First-principles data

amorphous In-Ga-Zn oxide (In:Ga:Zn = 3:1:1), O atom (bonded to 2 In and 2 Ga; 2.50 Å from the defect) at an O vacancy with one H 2.8 Å away (charge -1; as H on metal; the missing O was bonded to 3 In and 1 Ga; the metals nearest to the vacant site are Ga at 1.4 Å, In at 2.0 Å, In at 2.5 Å, In at 3.6 Å and Ga at 3.9 Å) / r2SCAN (remark: such values missed their lab check; a learned potential made the glass; metals trap two of the electrons, and in HSE06 such forms are almost never as stable as charge +1) / ¹⁷O NMR quadrupolar coupling parameter C_Q: 2.31 MHz / EFG asymmetry parameter η: 0.47